Simulation summary

Q: What does r²SCAN give for MoEuSr₂O₆ (P2₁/c)?
A: The resistivity times mean free path along worst axis is 126 ×10⁻¹⁶ Ω m² and the spin polarisation of current is 100 %.

Task: estimate the r²SCAN result for RhYSi (Pnma).
Answer: resistivity times mean free path along worst axis 29.1 ×10⁻¹⁶ Ω m²

Task: estimate the r²SCAN result for Pt₄Nb₉Ge (I4/mcm).
Answer: resistivity times mean free path along worst axis 25.7 ×10⁻¹⁶ Ω m²

Q: What does r²SCAN give for Pb₂YLi (P4/mmm)?
A: The resistivity times mean free path along worst axis is 17.8 ×10⁻¹⁶ Ω m².